According to r2SCAN, PtAu2In6 [Immm] has a total DOS at the Fermi energy calculated with SOC of 0.31 per eV per atom.
According to r2SCAN, Ca8NiAu2 [#12] has a total DOS at the Fermi energy calculated with SOC of 0.75 per eV per atom.